Calculated properties

Q: What does r²SCAN give for TiW (Pmma)?
A: The mean Bader charge on titanium atoms is 1.01 e and the mean Bader charge on tungsten atoms is -1.01 e.

Q: What does r2SCAN+rVV10 give for CsKTiSe<sub>3</sub> (C2/m)?
A: The mean Bader charge on cesium atoms is 0.80 e, the mean Bader charge on potassium atoms is 0.83 e, the mean Bader charge on titanium atoms is 1.67 e and the mean Bader charge on selenium atoms is -1.10 e.

Task: estimate the HSE06 result for ErZnAsO (P4/nmm) (remark: 4f levels left out).
Answer: computed lowest direct bandgap 1.76 eV

Q: What does r2SCAN with spin–orbit coupling give for C<sub>10</sub>H<sub>20</sub>N<sub>2</sub>O<sub>3</sub> (P1)?
A: The valence-band spin-splitting energy is 1 meV and the conduction-band spin splitting is 0.00 meV.